Computed values

According to PBE0-D3(BJ)//ωB97X-D3(BJ), the unimolecular decomposition of NbF3Cl2(g) to NbF3Cl(g) and Cl(g) (remark: not checked against measurements) has a bond dissociation energy at 0 K of 3.42 eV.

At the transition-state theory on ωB97M-V//r²SCAN+rVV10 level, the reaction N-H* + Zr(NMe2)4 → N-Zr(NMe2)3* + HNMe2 (Zr(NMe2)4 = tetrakis(dimethylamido)zirconium) on amorphous Si3N4 with 4.3 NH2 and 4.3 NH per nm² (1.16 nm² cell, gas at 10 Pa) (remark: r2SCAN+rVV10 missed its lab check on sticking probabilities; crowded by its periodic images; includes a surface proton's move; its edge-sharing tetrahedra may be unusually reactive; one patch of a glass that a learned potential made; the slab has a lower form) shows a log10 of the reverse rate constant in s⁻¹ (250 °C) of 12.3.

At the optB88-vdW//r²SCAN+rVV10 level, the reaction O-H* + HfCp2Me2 → O-Hf(C5H5)2Me* + CH4 (HfCp2Me2 = bis(cyclopentadienyl)dimethylhafnium) at a full inhibitor layer of acetylacetone (enol) (bound by Hacac + OH* → C5H7O2* + H2O; 3.3 per nm²) on a-HfO2 with an OH site density of 6.7 sites/nm² (1.19 nm² cell) (remark: not checked against measurements; a surface atom is drawn up, over an unknown barrier; an unconfirmed saddle; one patch of a glass that a learned potential made) shows a transition-state energy (relative to the separated reactants) of 1.30 eV, an activation barrier (from the adsorbed state) of 2.14 eV and a shift of the transition-state energy by the inhibitor (inhibited less uninhibited surface, each at its best site) of 1.76 eV.

According to rev-vdW-DF2//r²SCAN+rVV10, the reaction H2S(g) → SH* + H* (dissociative adsorption) at the two atoms of one dimer (bare Si and bare Si) on H/Si(001)-(2×1), H-covered everywhere but the reaction site (2.36 nm² cell) (remark: r2SCAN+rVV10 missed its lab check on barriers) has an activation barrier (from the adsorbed state) of 0.06 eV, a transition-state energy (relative to the separated reactants) of -0.62 eV and a reverse barrier (from an intermediate) of 1.91 eV.